DFT results

SevenNet-l3i5 (machine-learned potential) predicts that As4 Ni3 Pd1 Y4 (Pmm2, No. 25) (remark: doubtful: the cell and its end members may not have kept one structure) has an energy of mixing from YPdAs and YNiAs in the Pnma structure of 14.03 meV/atom.